Relaxed structures from a DFT study of SiH2I adsorbed on Co/Si-terminated CoSi(100) precovered with 3.4 CO per nm²

They can include metastable forms and reference structures, such as a clean host or a free molecule. Learned potentials proposed many of the starting structures, and made any amorphous part.

A slab (C4Co48H2IO4Si49), relaxed in rev-vdW-DF2 with the first 48 atoms held:
108
Lattice="12.4992 0 0 -3.1248 9.3744 0 0 0 25" pbc="T T F"
Co 0 2.219 6
Co 6.25 2.219 6
Co 3.125 5.344 6
Co 9.374 5.344 6
Co 0 8.469 6
Co 6.25 8.469 6
Si 0.983 0 6.055
Si 7.232 0 6.055
Si 4.107 3.125 6.055
Si 10.357 3.125 6.055
Si 0.983 6.25 6.055
Si 7.232 6.25 6.055
Si 4.687 0.58 6.874
Si 10.937 0.58 6.874
Co 2.468 1.562 6.929
Co 8.718 1.562 6.929
Si 1.562 3.704 6.874
Si 7.812 3.704 6.874
Co -0.657 4.687 6.929
Co 5.593 4.687 6.929
Si -1.562 6.829 6.874
Si 4.687 6.829 6.874
Co 2.468 7.812 6.929
Co 8.718 7.812 6.929
Co 4.687 2.468 8.21
Co 10.937 2.468 8.21
Co 1.562 5.593 8.21
Co 7.812 5.593 8.21
Co -1.562 8.718 8.21
Co 4.687 8.718 8.21
Si 0.58 1.562 8.264
Si 6.829 1.562 8.264
Si 3.704 4.687 8.264
Si 9.954 4.687 8.264
Si 0.58 7.812 8.264
Si 6.829 7.812 8.264
Co 5.344 0 9.139
Co 11.594 0 9.139
Si 3.125 0.983 9.084
Si 9.374 0.983 9.084
Co 2.219 3.125 9.139
Co 8.469 3.125 9.139
Si 0 4.107 9.084
Si 6.25 4.107 9.084
Co -0.906 6.25 9.139
Co 5.344 6.25 9.139
Si 3.125 7.232 9.084
Si 9.374 7.232 9.084
Co 0.007 2.215 10.418
Co 6.263 2.22 10.418
Co 3.138 5.344 10.42
Co 9.389 5.347 10.417
Co -0.002 8.458 10.438
Co 6.262 8.472 10.424
Si 7.24 0.005 10.491
Si 4.113 3.131 10.489
Si 10.358 3.139 10.479
Si 0.986 6.252 10.498
Si 7.235 6.262 10.487
Si -2.137 9.354 10.499
Si 4.715 0.563 11.283
Si 10.938 0.561 11.301
Co 2.485 1.527 11.323
Si 1.594 3.695 11.296
Si 7.821 3.687 11.289
Co -0.662 4.706 11.332
Si -1.55 6.835 11.313
Si 4.704 6.813 11.295
Co 2.468 7.813 11.341
Co 8.734 7.813 11.344
Co 8.708 1.564 11.354
Co 5.577 4.692 11.351
Co 4.741 2.441 12.6
Co 10.944 2.467 12.584
Co 1.613 5.582 12.619
Co 7.831 5.554 12.582
Co 4.737 8.687 12.6
Si 0.552 1.574 12.694
Co -1.477 8.71 12.75
Si 9.958 4.615 12.849
Si 6.857 1.485 12.883
Si 3.717 4.596 12.933
Si 0.627 7.724 12.891
Si 6.855 7.76 12.878
Si 3.249 0.897 13.414
Si 0.068 4.017 13.406
Si 6.317 4 13.431
Si 3.215 7.124 13.425
Si 9.388 7.073 13.417
Si 9.46 0.887 13.459
Co 2.173 2.991 13.459
Co 8.501 9.305 13.54
Co 8.481 2.994 13.572
Co -0.918 6.118 13.573
Co 5.371 6.116 13.571
Co 2.252 9.229 13.569
Si -2.22 9.139 14.88
H 11.716 0.17 15.099
C 8.601 3.163 15.313
C -0.722 6.008 15.317
C 5.469 6.249 15.315
C 2.326 9.342 15.315
I 1.922 2.069 15.91
H -1.975 8.329 16.105
O 5.506 0.056 16.466
O 8.694 3.299 16.457
O -0.569 5.912 16.459
O 5.541 6.354 16.463

A slab (C4Co48H2IO4Si49), relaxed in rev-vdW-DF2 with the first 48 atoms held:
108
Lattice="12.4992 0 0 -3.1248 9.3744 0 0 0 25" pbc="T T F"
Co 0 2.219 6
Co 6.25 2.219 6
Co 3.125 5.344 6
Co 9.374 5.344 6
Co 0 8.469 6
Co 6.25 8.469 6
Si 0.983 0 6.055
Si 7.232 0 6.055
Si 4.107 3.125 6.055
Si 10.357 3.125 6.055
Si 0.983 6.25 6.055
Si 7.232 6.25 6.055
Si 4.687 0.58 6.874
Si 10.937 0.58 6.874
Co 2.468 1.562 6.929
Co 8.718 1.562 6.929
Si 1.562 3.704 6.874
Si 7.812 3.704 6.874
Co -0.657 4.687 6.929
Co 5.593 4.687 6.929
Si -1.562 6.829 6.874
Si 4.687 6.829 6.874
Co 2.468 7.812 6.929
Co 8.718 7.812 6.929
Co 4.687 2.468 8.21
Co 10.937 2.468 8.21
Co 1.562 5.593 8.21
Co 7.812 5.593 8.21
Co -1.562 8.718 8.21
Co 4.687 8.718 8.21
Si 0.58 1.562 8.264
Si 6.829 1.562 8.264
Si 3.704 4.687 8.264
Si 9.954 4.687 8.264
Si 0.58 7.812 8.264
Si 6.829 7.812 8.264
Co 5.344 0 9.139
Co 11.594 0 9.139
Si 3.125 0.983 9.084
Si 9.374 0.983 9.084
Co 2.219 3.125 9.139
Co 8.469 3.125 9.139
Si 0 4.107 9.084
Si 6.25 4.107 9.084
Co -0.906 6.25 9.139
Co 5.344 6.25 9.139
Si 3.125 7.232 9.084
Si 9.374 7.232 9.084
Co 0.023 2.213 10.423
Co 6.264 2.223 10.419
Co 3.126 5.345 10.436
Co 9.384 5.351 10.422
Co 0.007 8.463 10.426
Co 6.263 8.464 10.417
Si 0.987 0.002 10.49
Si 7.236 0.003 10.489
Si 4.114 3.13 10.489
Si 10.359 3.131 10.476
Si 0.986 6.249 10.504
Si 7.239 6.256 10.492
Si 10.95 0.549 11.287
Si 4.699 0.581 11.288
Co 2.476 1.566 11.33
Co 8.706 1.564 11.339
Si 1.584 3.705 11.304
Si 7.833 3.692 11.291
Co -0.655 4.685 11.308
Co 5.596 4.691 11.34
Si -1.548 6.807 11.311
Si 4.705 6.814 11.296
Co 2.461 7.815 11.357
Co 8.717 7.806 11.36
Co 10.944 2.414 12.568
Co 4.732 2.451 12.609
Co 7.86 5.56 12.602
Co -1.536 8.702 12.609
Co 4.74 8.687 12.598
Co 1.657 5.598 12.707
Si 0.59 1.477 12.847
Si 0.57 7.837 12.798
Si 6.853 1.496 12.861
Si 3.751 4.6 12.857
Si 9.977 4.626 12.874
Si 6.855 7.73 12.88
Si 0.009 3.921 13.327
Si 9.442 0.867 13.428
Si 6.333 4.001 13.429
Si 3.175 0.94 13.453
Co 2.159 3.033 13.507
Co -0.846 6.121 13.546
Si 9.472 7.119 13.465
Si 3.225 7.163 13.451
Co 8.492 2.986 13.567
Co 5.371 6.106 13.57
Co 8.485 9.233 13.572
Co 2.237 9.274 13.552
Si 0.966 5.963 14.855
H -0.779 6.2 15.118
C 11.739 0.042 15.311
C 5.503 0.124 15.285
C 8.617 3.134 15.31
C 5.431 6.223 15.318
H 1.406 6.915 15.918
I 1.857 3.753 16.032
O 5.612 0.31 16.421
O 11.836 0.181 16.454
O 8.71 3.252 16.456
O 5.476 6.322 16.469

A slab (C4Co48H2IO4Si49), relaxed in rev-vdW-DF2 with the first 48 atoms held:
108
Lattice="12.4992 0 0 -3.1248 9.3744 0 0 0 25" pbc="T T F"
Co 0 2.219 6
Co 6.25 2.219 6
Co 3.125 5.344 6
Co 9.374 5.344 6
Co 0 8.469 6
Co 6.25 8.469 6
Si 0.983 0 6.055
Si 7.232 0 6.055
Si 4.107 3.125 6.055
Si 10.357 3.125 6.055
Si 0.983 6.25 6.055
Si 7.232 6.25 6.055
Si 4.687 0.58 6.874
Si 10.937 0.58 6.874
Co 2.468 1.562 6.929
Co 8.718 1.562 6.929
Si 1.562 3.704 6.874
Si 7.812 3.704 6.874
Co -0.657 4.687 6.929
Co 5.593 4.687 6.929
Si -1.562 6.829 6.874
Si 4.687 6.829 6.874
Co 2.468 7.812 6.929
Co 8.718 7.812 6.929
Co 4.687 2.468 8.21
Co 10.937 2.468 8.21
Co 1.562 5.593 8.21
Co 7.812 5.593 8.21
Co -1.562 8.718 8.21
Co 4.687 8.718 8.21
Si 0.58 1.562 8.264
Si 6.829 1.562 8.264
Si 3.704 4.687 8.264
Si 9.954 4.687 8.264
Si 0.58 7.812 8.264
Si 6.829 7.812 8.264
Co 5.344 0 9.139
Co 11.594 0 9.139
Si 3.125 0.983 9.084
Si 9.374 0.983 9.084
Co 2.219 3.125 9.139
Co 8.469 3.125 9.139
Si 0 4.107 9.084
Si 6.25 4.107 9.084
Co -0.906 6.25 9.139
Co 5.344 6.25 9.139
Si 3.125 7.232 9.084
Si 9.374 7.232 9.084
Co 0.013 2.214 10.418
Co 6.253 2.218 10.412
Co 3.144 5.354 10.423
Co 9.402 5.357 10.408
Co 0.007 8.47 10.421
Co 6.264 8.471 10.418
Si 7.232 0.011 10.48
Si 4.108 3.132 10.497
Si 10.362 3.129 10.481
Si 0.99 6.256 10.49
Si 7.245 6.255 10.481
Si -2.146 9.366 10.52
Si 4.694 0.565 11.296
Si 10.947 0.569 11.305
Co 8.701 1.581 11.328
Si 1.586 3.684 11.291
Si 7.813 3.688 11.283
Co -0.652 4.681 11.33
Co 5.588 4.688 11.332
Si -1.538 6.809 11.307
Si 4.7 6.813 11.314
Co 2.455 1.559 11.355
Co 2.456 7.813 11.355
Co 8.731 7.795 11.4
Co 4.721 2.436 12.602
Co 10.973 2.467 12.586
Co 7.867 5.535 12.551
Co 1.622 5.554 12.587
Co -1.542 8.652 12.641
Co 4.706 8.725 12.575
Si 6.824 7.772 12.761
Si 0.583 1.474 12.908
Si 6.834 1.51 12.868
Si 3.747 4.632 12.905
Si 9.973 4.614 12.851
Si 0.603 7.729 12.882
Si 3.185 0.86 13.436
Si 9.41 0.918 13.428
Si 0.1 3.976 13.412
Si 6.314 4.04 13.437
Co -0.826 6.064 13.549
Co 5.372 6.169 13.529
Si 3.228 7.136 13.452
Co 2.248 2.983 13.565
Co 8.469 3.01 13.564
Si 9.485 7.024 13.559
Co 2.235 9.238 13.566
Co 8.363 9.334 13.552
H 11.621 0.345 15.049
C 5.474 0.015 15.309
C 2.377 3.148 15.304
C 8.614 3.155 15.304
C -0.759 6.179 15.292
Si 8.391 7.97 15.349
I 6.147 6.761 15.949
O 2.469 3.274 16.449
O 8.723 3.266 16.45
O -0.717 6.271 16.444
O 5.56 0.133 16.455
H 8.953 8.125 16.725
